crystal	case	method	remark	result
an O vacancy in amorphous In-Ga oxide (In:Ga = 1:2)	180-atom sample no. 4	HISS + transition-state theory with r²SCAN prefactors	a learned potential made the glass; not checked against measurements; corrected for the glass's own relaxation	common logarithm of the defect's diffusion coefficient in cm² s⁻¹, charge state +2, 100 °C -24.1; common logarithm of the defect's diffusion coefficient in cm² s⁻¹, charge state +2, 200 °C -19.3; common logarithm of the defect's diffusion coefficient in cm² s⁻¹, charge state +2, 300 °C -16.2; common logarithm of the defect's diffusion coefficient in cm² s⁻¹, charge state +2, 400 °C -13.9
all-amorphous Al2O3-on-InGaZn4O7 stack	O atom (bonded to 1 H at 0.96 Å, 2 Zn at 1.96 to 2.07 Å and 1 In at 2.21 Å; bonded to the added H; 2.9 Å into the amorphous InGaZn4O7 from the interface) at Mg on Zn's site with added H (charge +1; 2.2 Å into the amorphous InGaZn4O7 from the interface) in a stack	hybrid DFT (HSE06)	one small model of the interface	IAO partial charge on O in the ground state -0.97 e